RPBE//rev-vdW-DF2 run on AlH3(N(CH3)3) adsorbed on Al-terminated RuAl(100) precovered with 3.1 (Cp) per nm², surface cell area 1.61 nm² (remark: the same calculation in rev-vdW-DF2 missed its lab check on clean surfaces) finished: adsorbate binding energy (negative = attractive) = 0.22 eV
RPBE//rev-vdW-DF2 run on Ru(acac)2(CO)2 adsorbed on Ru(0001) precovered with 13.2 Al per nm², 1.59 nm² cell, acac: acetylacetonate (remark: the same calculation in rev-vdW-DF2 missed its lab check on clean surfaces; the surface itself rearranges; the search may have missed a lower arrangement of the layer) finished: adsorbate binding energy (negative = attractive) = -0.03 eV
r2SCAN+rVV10 run on InMe3 adsorbed on Co(0001), with a full layer of H in fcc hollows, coverage 1.19 per nm², intact (remark: not checked against measurements) finished: electronic adsorption energy ΔE_ads, exothermic negative = -0.68 eV
RPBE-D3//r2SCAN+rVV10 run on PH₃ adsorbed on a bare amorphous HfO₂ slab, coverage 0.84 × 10¹⁴ cm⁻², molecular state (remark: not checked against measurements; one small patch, and a learned potential made the glass) finished: electronic adsorption energy ΔE_ads, exothermic negative = -0.93 eV
ωB97M-V//r2SCAN+rVV10 run on EtOH adsorbed on AlN(10-10), with one NH2 on each top Al and one H on each top N, coverage 1.08 × 10¹⁴ cm⁻², molecular state (remark: not checked against measurements) finished: electronic adsorption energy ΔE_ads, exothermic negative = -0.58 eV
RPBE//rev-vdW-DF2 run on RhCl₃ adsorbed on C₂H₅-precovered Rh(111) with 5.0 C₂H₅ per nm², surface cell area 1.01 nm² (remark: the same calculation in rev-vdW-DF2 missed its lab check on clean surfaces; an adsorbed state may be short-lived; it may split as it lands) finished: adsorbate binding energy (negative = attractive) = -1.39 eV, ΔΔE_ads vs. clean surface (positive = weaker binding) = 1.70 eV
rev-vdW-DF2 run on MoHCp(CO)3 adsorbed on Mo(110) precovered with 1.7 (Cp) per nm², surface cell area 1.75 nm² (remark: this method missed its lab check on clean surfaces; an adsorbed state may be short-lived; it may split as it lands) finished: adsorbate binding energy (negative = attractive) = -5.63 eV
HSE06-D3//r2SCAN+rVV10 run on O₂ on the (0001) face of β-Si₃N₄ carrying 6.0 Si–H and 6.0 NH per square nanometre, coverage 0.67 × 10¹⁴ cm⁻², molecular state (remark: not checked against measurements; at best metastable, as a reacted form is lower in r2SCAN+rVV10; a bond of the surface opens) finished: electronic adsorption energy ΔE_ads, exothermic negative = -1.72 eV